First-principles data

Q: What does transition-state theory on optB88-vdW//r²SCAN+rVV10 give for (1-ethyl-1,4-cyclohexadiene)(ethylbenzene)ruthenium adsorbed on a full inhibitor layer of acetic acid (bound by AcOH + OH* → C2H3O2* + H2O; 0.7 per nm²) on amorphous SiO₂ with a methylated surface, used as a model of SiOCH, having 2.8 Si-CH₃ and 1.4 OH per square nanometer (simulation cell cross-section 1.45 nm²) (remark: not checked against measurements; crowded by its periodic images; one patch of a glass that a learned potential made; the slab may have a lower form; with estimated vibrations)?
A: The Arrhenius activation energy of molecular desorption (250 °C) is 0.97 eV, the log10 of the rate constant of molecular desorption in s⁻¹ (150 °C) is 7.5, the log10 of the rate constant of molecular desorption in s⁻¹ (250 °C) is 9.8 and the log10 of the rate constant of molecular desorption in s⁻¹ (350 °C) is 11.2.

Q: What does r2SCAN give for an O atom (bonded to 3 Ga; 3.74 Å from the defect) at interstitial H (charge -1; as a hydroxyl; nearest metals Ga at 2.4 Å, In at 2.4 Å, Zn at 2.4 Å, In at 2.7 Å and Ga at 3.4 Å) in amorphous InGaZnO4 (cooled at 3 K/ps) (remark: such values missed their lab check; a learned potential made the glass; metals trap two of the electrons, and in HSE06 such forms are almost never as stable as charge +1; includes a lasting rearrangement of the glass)?
A: The quadrupole coupling C_Q of ¹⁷O is 4.70 MHz and the field-gradient asymmetry η is 0.50.